DFT results

Compound; System; Method; Remark; ΔBE(Zn 2p3/2) vs. the substrate peak [eV]
hydroxylated w-ZnO(0001) with a bridging OH coverage of 5.6 nm⁻²; "surface Zn atom (bonded to 4 O; 1.3 Å below the adsorbate-free surface's top heavy atom; one of 2 alike) beside the adsorbed product of the step O-SnMe3* + H2O → O-SnMe2(OH)* + CH4 (earlier: SnMe4 binds at O-H and loses Me as CH4), at a coverage of 0.92/nm²"; PBEsol ΔSCF on r2SCAN+rVV10 geometries; "its lab check passed, but had no case like this; the slab has an unscreened polarization field; the slab's own field lowers the top's lines by roughly 0.2 eV against the substrate's; the product may have lower forms"; 0.34